CoSb2-type IrN2, phosphorus on the nitrogen site (site 1 of 2), 1 out of 32 by DFT-r2SCAN => calculated widest DOS gap near the Fermi level E_F 0.380 eV, calculated gap between the highest occupied and lowest unoccupied levels 0.380 eV
YAg4Al8 (space group C2/m) by DFT-PBEsol => DOS near E_F (about ±0.4 eV) 0.301 states/eV per atom
MgAu4Zn2Al (space group R-3m) by DFT-r2SCAN => DOS near E_F (about ±0.4 eV) 0.246 states/eV per atom
ScIn4GaN6 (space group Cm) by DFT-HSE06 => lattice parameter a 12.67 Å, b-axis length 3.467 Å, c 8.215 Å